Computed values

hybrid DFT (HSE06) predicts that monoclinic Cu3Au2Sn (#5) (remark: doubtful) has a mixing energy relative to Au5Sn and Cu5Sn in the R32 structure of -36.47 meV/atom.